DFT results

compound  space group  case  functional  remark  result
Re2STe3  P3m1  -  rev-vdW-DF2  -  mean atomic volume 23.1 Å3/atom
Sn2CO6  C222  -  PBEsol+D3  doubtful  reciprocal of the direction-averaged inverse hole effective mass 4.746 m0
Fe3AuAlB7  Pm  -  PBE  -  net magnetization 0.00 Bohr magnetons per atom
CsCl-type ScPt  -  -  r2SCAN  -  K_0 152 GPa
SeF4  P212121  -  PBE+D3(BJ)  -  mean atomic volume 16.0 Å3/atom
W3VS7Se  P3m1  -  PBEsol  -  net magnetization 0.06 Bohr magnetons per atom
BaSrNb2O6  P4/mmm  -  PET-OMat-S (machine-learned potential)  -  mean atomic volume 14.0 Å3/atom
Cu3Co3O8  R-3m  -  PBEsol  doubtful  formation energy -0.81 eV per atom
Hf3Ti2N5  Immm  -  PBEsol  -  formation energy -1.95 eV per atom
TiWZn6  P4/mmm  +3% (001) biaxial strain, out-of-plane dimension fixed  LDA  -  average distance from each atom to its closest neighbor 2.718 Å; shortest Zn–neighbor distance in the first coordination shell 2.716 Å; distance from Zn to its farthest first-shell neighbor 2.749 Å
FeCo2Ni  P-6m2  -  PET-OMat-S (machine-learned potential)  -  mean atomic volume 10.8 Å3/atom
MnFePtNi  P4mm  -  r2SCAN  doubtful  average DOS within approximately ±0.2 eV of the Fermi level 0.664 states/eV per atom